First-principles data

At the DFT (r2SCAN) level, a (112̄0) slab of BaPdAs (approximately 9 Å thick, with Pt on the outermost Pd sites) shows a work function Φ of 3.38 eV.

According to DFT (r2SCAN), neutral antisite Sb on the Ga sublattice (Sb_Ga) (site 2 of 5) in InGa₅P₃Sb₃ (P1, #1) (24-atom cell, μi = μi(pure element)) (remark: doubtful) has an energy of formation of 2.11 eV.

According to DFT (r2SCAN), the (010) RbAu₂PSe₄ surface (I222, #23) (16.0 Å thick film) has a VBM depth below vacuum of 5.31 eV.

According to hybrid DFT (HSE06), neutral antisite Ta on the Nb sublattice (Ta_Nb) (site 1 of 2) in Ta₂Nb₂TiC₅ (R3m, #160) (40-atom supercell) has a density of states N(E) averaged over approximately EF ± 0.4 eV of 0.269 states/eV per atom.

According to HISS, the (010) surface of In3Se4 (C2/m) (9.9 Å film) (remark: doubtful: a missing or small moment may come from starting with too little spin, or none) has a density of states N(E) averaged over approximately EF ± 0.2 eV of 0.077 states/eV per atom.

According to MACE-MPA-0 (machine-learned potential), the (101) VIr₂ surface (I4₁/amd, #141) (11.2 Å thick film) has a γ_surf of 2.95 J/m2.

At the hybrid DFT (HSE06) level, TaWC (P-3m1) shows a density of states N(E) averaged over approximately EF ± 0.4 eV of 0.284 states/eV per atom.

According to DFT (PBEsol), the (112̄0) Hf₃TiAs₄ surface (P3m1, #156) (3.7 Å thick film) has a work function Φ of 4.69 eV.

At the optB86b-vdW+U level, a free-standing 2D crystal of SnZnSeTe (P6₃mc, #186) (thickness of 2 layers) (remark: doubtful) shows a VBM depth below vacuum of 6.08 eV.

At the r²SCAN+D3(BJ) level, In substituting for Sn (site 2 of 2) in ZrTaSn2S8 (P2/m) (1 in 4) shows a length of lattice vector a of 6.254 angstrom, a lattice constant b of 3.592 angstrom, a c lattice constant of 11.51 angstrom, a mean dopant-site bond length (CN = 6) of 2.584 angstrom and a relative change in volume per atom of -1.324 %.

At the r²SCAN+D3(BJ) level, Cl substituting for Se (next to 1 Ir and 2 Sn) in IrSnSe4 (C2/m) (1 in 24) shows a density of states N(E) averaged over approximately EF ± 0.4 eV of 0.531 states/eV per atom.

According to rev-vdW-DF2, Ga substituting for Ag (Ga_Ag) (site 1 of 2) in Ag₃PS₄ (Pmn2₁, #31) (substitution level 1/12) (remark: doubtful: it includes the strain energy of another functional's geometry) has a substitutional energy of 0.03 eV.